Calculated properties

CoPt2Cu2 in R-3m by PBEsol -> S-wave velocity of the polycrystalline material 2.537 km s⁻¹, ΘD (elastic) 360.0 K
Co8NiPt2 in Cm by PET-OMat-S (machine-learned potential) -> S-wave velocity of the polycrystalline material 2.755 km s⁻¹, ΘD (elastic) 398.7 K